| formula | space group | functional | result |
|---|---|---|---|
| GaNaH₄ | Cmcm, No. 63 | r2SCAN meta-GGA | conduction-band density-of-states effective mass 0.74 m₀; effective conduction band density of states (300 K) 1.6e+19 cm⁻³; E_CB2 − E_CB1 0.27 eV; hole effective mass 1.4 m₀; density of states effective mass of holes 2.0 m₀; effective density of states in the valence band at 300 K 7.1e+19 cm⁻³ |
| Zn₂Fr₂Se₃ | C2/m, No. 12 | r2SCAN+rVV10 | conduction-band density-of-states effective mass 0.20 m₀; effective conduction band density of states (300 K) 2.2e+18 cm⁻³; E_CB2 − E_CB1 0.97 eV; hole effective mass 1.3 m₀; density of states effective mass of holes 3.1 m₀; effective density of states in the valence band at 300 K 1.4e+20 cm⁻³ |
| Na2PbThSe4 | P2/m | r2SCAN+rVV10 | conduction-band density-of-states effective mass 1.4 m₀; effective conduction band density of states (300 K) 4.2e+19 cm⁻³; E_CB2 − E_CB1 0.49 eV; hole effective mass 0.90 m₀; density of states effective mass of holes 1.8 m₀; effective density of states in the valence band at 300 K 6.2e+19 cm⁻³ |
| Sb₂OSe₂ | Cmc2₁, No. 36 | r2SCAN meta-GGA | conduction-band density-of-states effective mass 0.43 m₀; effective conduction band density of states (300 K) 7.2e+18 cm⁻³; E_CB2 − E_CB1 0.84 eV; hole effective mass 0.58 m₀; density of states effective mass of holes 0.89 m₀; effective density of states in the valence band at 300 K 2.1e+19 cm⁻³ |
| TlCsTe | C2/m, No. 12 | r2SCAN+rVV10 | conduction-band density-of-states effective mass 0.93 m₀; effective conduction band density of states (300 K) 2.3e+19 cm⁻³; E_CB2 − E_CB1 0.57 eV; hole effective mass 2.0 m₀; density of states effective mass of holes 6.0 m₀; effective density of states in the valence band at 300 K 3.6e+20 cm⁻³ |
| Y2Ti2O7 | P21 | r2SCAN meta-GGA | conduction-band density-of-states effective mass 3.8 m₀; effective conduction band density of states (300 K) 1.8e+20 cm⁻³; E_CB2 − E_CB1 0.06 eV; hole effective mass 2.8 m₀; density of states effective mass of holes 2.8 m₀; effective density of states in the valence band at 300 K 1.2e+20 cm⁻³ |
| PdSe₆Cl₂ | P2₁/c, No. 14 | r2SCAN+rVV10 | conduction-band density-of-states effective mass 4.6 m₀; effective conduction band density of states (300 K) 2.5e+20 cm⁻³; E_CB2 − E_CB1 0.00 eV; hole effective mass 2.6 m₀; density of states effective mass of holes 2.5 m₀; effective density of states in the valence band at 300 K 1e+20 cm⁻³ |
| ordered MgTe₀.₅S₀.₅ | P3m1, No. 156 | r2SCAN+rVV10 | conduction-band density-of-states effective mass 0.27 m₀; effective conduction band density of states (300 K) 3.5e+18 cm⁻³; E_CB2 − E_CB1 2.16 eV; hole effective mass 1.0 m₀; density of states effective mass of holes 2.9 m₀; effective density of states in the valence band at 300 K 1.2e+20 cm⁻³ |
| PdBi₂CaO₆ | R3, No. 146 | r2SCAN meta-GGA | conduction-band density-of-states effective mass 2.4 m₀; effective conduction band density of states (300 K) 9.2e+19 cm⁻³; E_CB2 − E_CB1 0.45 eV; hole effective mass 2.2 m₀; density of states effective mass of holes 2.1 m₀; effective density of states in the valence band at 300 K 7.5e+19 cm⁻³ |
| Ac₂LiCsS₄ | Cmcm, No. 63 | r2SCAN+rVV10 | conduction-band density-of-states effective mass 0.76 m₀; effective conduction band density of states (300 K) 1.7e+19 cm⁻³; E_CB2 − E_CB1 0.00 eV; hole effective mass 2.3 m₀; density of states effective mass of holes 4.1 m₀; effective density of states in the valence band at 300 K 2.1e+20 cm⁻³ |
| FrZnF4 | I4/mcm | r2SCAN meta-GGA | conduction-band density-of-states effective mass 11 m₀; effective conduction band density of states (300 K) 9.1e+20 cm⁻³; energy separation to the next conduction band of the same spin 0.00 eV; hole effective mass 2.9 m₀; density of states effective mass of holes 9.0 m₀; effective density of states in the valence band at 300 K 6.8e+20 cm⁻³ |
| C18H15ClN2O2S | P-1 | r2SCAN+rVV10 | conduction-band density-of-states effective mass 5.2 m₀; effective conduction band density of states (300 K) 2.9e+20 cm⁻³; E_CB2 − E_CB1 0.05 eV; hole effective mass 6.3 m₀; density of states effective mass of holes 8.7 m₀; effective density of states in the valence band at 300 K 6.5e+20 cm⁻³ |
| U₃FeNa₄N₈ | C2/m, No. 12 | r2SCAN meta-GGA | conduction-band density-of-states effective mass 4.5 m₀; effective conduction band density of states (300 K) 2.4e+20 cm⁻³; energy separation to the next conduction band of the same spin 0.04 eV; hole effective mass 7.2 m₀; density of states effective mass of holes 6.7 m₀; effective density of states in the valence band at 300 K 4.4e+20 cm⁻³ |
| Ga₂SrO₄ | P2₁, No. 4 | r2SCAN meta-GGA | conduction-band density-of-states effective mass 0.38 m₀; effective conduction band density of states (300 K) 5.8e+18 cm⁻³; E_CB2 − E_CB1 2.07 eV; hole effective mass 6.4 m₀; density of states effective mass of holes 5.6 m₀; effective density of states in the valence band at 300 K 3.3e+20 cm⁻³ |
| alpha-CrO₂H | R3m, No. 160 | r2SCAN+U+rVV10 | conduction-band density-of-states effective mass 2.2 m₀; effective conduction band density of states (300 K) 8.2e+19 cm⁻³; energy separation to the next conduction band of the same spin 0.44 eV; hole effective mass 2.2 m₀; density of states effective mass of holes 2.1 m₀; effective density of states in the valence band at 300 K 7.7e+19 cm⁻³ |
| YS2 | Pnma | r2SCAN meta-GGA | conduction-band density-of-states effective mass 0.40 m₀; effective conduction band density of states (300 K) 6.4e+18 cm⁻³; E_CB2 − E_CB1 0.33 eV; hole effective mass 0.49 m₀; density of states effective mass of holes 2.3 m₀; effective density of states in the valence band at 300 K 8.8e+19 cm⁻³ |